Crystal	Space group	Case	measured	Theory	Ionization potential [eV]
Sr5As2OS	P4/mmm	(001) facet, outermost layer SrS, subsurface Sr, from the bulk band edges	-	HSE06	4.0
Ag2GeS3	Cmc21	(010) facet, outermost layer Ag2S, subsurface Ge, from the bulk band edges	-	r2SCAN	5.8
cubic Ag2O	Pn-3m	(111) surface, ending in O over 4 Ag, from the bulk band edges	-	r2SCAN	5.2
Cu2InGaTe4	I-4	(101) facet, outermost layer Te, subsurface In, from the bulk band edges	-	r²SCAN+rVV10	4.8
InSb2S4Cl	C2/m	(001) facet, outermost layer S, subsurface In, from the bulk band edges	-	r²SCAN+rVV10	6.3
CaY2ZrO6	R3	(11-20) facet, outermost layer O, subsurface 2 O, from the bulk band edges	-	r2SCAN	6.5
PdHfF6	R-3	(0001) facet, outermost layer a half layer of Pd, subsurface 3 F, from the bulk band edges	-	HSE06	9.4
21R-SiC	R3m	(01-12) facet, outermost layer Si, subsurface C, Si, C and Si, from the bulk band edges	SiC (cubic, F-43m): ionisation energy 7 eV (photoemission threshold)	HSE06	6.5